First-principles data

When Pca2₁ HfO2 with Gd on 12.5% and Ta on 12.5% of the cation sites (stress-free, one Hf24Gd4Ta4O64 SQS, homogeneous ferroelectric reversal, oxygen shifting across the cation planes via the Pbcm phase) is calculated with r²SCAN (remark: the same calculation in r2SCAN+rVV10 missed its lab check; real films switch at far lower fields), the intrinsic coercive field for forward switching, from the steepest slope of the energy path is 17.3 MV/cm and the backward-switching intrinsic E_c, from the steepest gradient of the energy–polarization path is 17.8 MV/cm. When Pca2₁ Hf0.5Zr0.5O2 with 6.25% Sm on cation sites, compensated by vacancies on 1.56% of O sites (stress-free, single Hf15Zr15Sm2O63 special quasirandom structure, collective polarization reversal through the nonpolar tetragonal intermediate) is calculated with PBEsol (remark: the same calculation in r2SCAN+rVV10 missed its lab check; the tetragonal structure is distorted; real films switch at far lower fields), the intrinsic coercive field for forward switching, from the steepest slope of the energy path is 10.7 MV/cm and the backward-switching intrinsic E_c, from the steepest gradient of the energy–polarization path is 7.4 MV/cm. When wurtzite Al0.67Sc0.33N alloyed with Ca at 4.17% of the metal sites and O at 4.17% of the non-metal sites (no applied stress, one quasirandom Al30Sc16Ca2N46O2 supercell, single-domain homogeneous reversal by way of the h-BN-type structure) is calculated with r2SCAN+rVV10 (remark: this method missed its lab check; real films switch at far lower fields), the intrinsic coercive field for forward switching, from the steepest slope of the energy path is 12.1 MV/cm and the backward-switching intrinsic E_c, from the steepest gradient of the energy–polarization path is 13.2 MV/cm. We ran PBEsol on Pca2₁ Hf0.5Zr0.5O2 with 12.5% Bi on cation sites, compensated by vacancies on 3.12% of O sites (stress-free, one Hf14Zr14Bi4O62 SQS, homogeneous ferroelectric reversal, oxygen shifting across the cation planes via the Pbcm phase) (remark: the same calculation in r2SCAN+rVV10 missed its lab check; real films switch at far lower fields) and found that its intrinsic coercive field for forward switching, from the steepest slope of the energy path is 16.6 MV/cm and its backward-switching intrinsic E_c, from the steepest gradient of the energy–polarization path is 14.6 MV/cm. We ran PBEsol on Pca2₁ Hf0.5Zr0.5O2 with In on 12.5% and Nb on 12.5% of the cation sites (stress-free, one Hf12Zr12In4Nb4O64 SQS, homogeneous ferroelectric reversal, oxygen shifting across the cation planes via the Pbcm phase) (remark: the same calculation in r2SCAN+rVV10 missed its lab check; real films switch at far lower fields) and found that its intrinsic coercive field for forward switching, from the steepest slope of the energy path is 16.4 MV/cm and its backward-switching intrinsic E_c, from the steepest gradient of the energy–polarization path is 15.0 MV/cm. When Pca2₁ ZrO2 with Lu on 6.25% and Nb on 6.25% of the cation sites (stress-free, single Zr28Lu2Nb2O64 special quasirandom structure, collective polarization reversal through the nonpolar tetragonal intermediate) is calculated with PBEsol (remark: the same calculation in r2SCAN+rVV10 missed its lab check; real films switch at far lower fields), the intrinsic coercive field for forward switching, from the steepest slope of the energy path is 10.1 MV/cm and the backward-switching intrinsic E_c, from the steepest gradient of the energy–polarization path is 9.8 MV/cm. We ran PBEsol on polar orthorhombic (Pca21) HfO2 with Al on 3.12% of the cation sites, Gd on 3.12% of the cation sites and compensating vacancies on 1.56% of the O sites (stress-free, one quasi-random Hf30AlGdO63 cell, uniform polarization reversal with the polar and spacer layers swapping roles) (remark: the same calculation in r2SCAN+rVV10 missed its lab check; another path to the same state is lower; real films switch at far lower fields) and found that its intrinsic coercive field for forward switching, from the steepest slope of the energy path is 14.9 MV/cm and its backward-switching intrinsic E_c, from the steepest gradient of the energy–polarization path is 11.4 MV/cm. We ran r²SCAN on Pca2₁ HfO2 with 12.5% Lu on cation sites, compensated by vacancies on 3.12% of O sites (stress-free, one Hf28Lu4O62 SQS, homogeneous ferroelectric reversal, oxygen shifting across the cation planes via the Pbcm phase) (remark: the same calculation in r2SCAN+rVV10 missed its lab check; real films switch at far lower fields) and found that its intrinsic coercive field for forward switching, from the steepest slope of the energy path is 21.9 MV/cm and its backward-switching intrinsic E_c, from the steepest gradient of the energy–polarization path is 28.7 MV/cm. We ran PBEsol on Pca2₁ HfO2 with 3.12% Sr on cation sites, compensated by vacancies on 1.56% of O sites ((111)-oriented film at +2% epitaxial strain, biaxial, one Hf31SrO63 special quasirandom structure, uniform switching in which polar layers become spacers and vice versa) (remark: the same calculation in r2SCAN+rVV10 missed its lab check; another path to the same state is lower; real films switch at far lower fields) and found that its intrinsic coercive field for forward switching, from the steepest slope of the energy path is 12.6 MV/cm and its backward-switching intrinsic E_c, from the steepest gradient of the energy–polarization path is 12.9 MV/cm. When Pca2₁ Hf0.5Zr0.5O2 with La on 6.25% and Ta on 6.25% of the cation sites (stress-free, one Hf14Zr14La2Ta2O64 SQS, homogeneous ferroelectric reversal, oxygen shifting across the cation planes via the Pbcm phase) is calculated with r²SCAN (remark: the same calculation in r2SCAN+rVV10 missed its lab check; real films switch at far lower fields), the intrinsic coercive field for forward switching, from the steepest slope of the energy path is 16.9 MV/cm and the backward-switching intrinsic E_c, from the steepest gradient of the energy–polarization path is 15.9 MV/cm. We ran LDA on wurtzite AlN alloyed with In at 8.33% of the cation sites (film orientation (0001), biaxial strain -2%, one Al44In4N48 SQS, switching path: uniform, via layered hexagonal) (remark: the same calculation in r2SCAN+rVV10 missed its lab check; real films switch at far lower fields) and found that its intrinsic coercive field for forward switching, from the steepest slope of the energy path is 48.4 MV/cm and its backward-switching intrinsic E_c, from the steepest gradient of the energy–polarization path is 48.3 MV/cm. When the noncentrosymmetric orthorhombic Pca2₁ polymorph of Hf0.5Zr0.5O2 ((001) film, -1% biaxial strain, Hf16Zr16O64 SQS cell, homogeneous polarization switching via the tetragonal phase) is calculated with PBEsol (remark: the same calculation in r2SCAN+rVV10 missed its lab check; real films switch at far lower fields), the intrinsic coercive field for forward switching, from the steepest slope of the energy path is 14.5 MV/cm and the backward-switching intrinsic E_c, from the steepest gradient of the energy–polarization path is 14.5 MV/cm.